Computed values

Crystal; Symmetry; System; Method; Ionization potential [eV]
AgAl2F7; Imma; (0 1 0)-oriented surface; DFT-r2SCAN; 7.61
HgCd2Te2Se; Cmc21; (1 1 0)-oriented surface; r²SCAN+rVV10; 5.61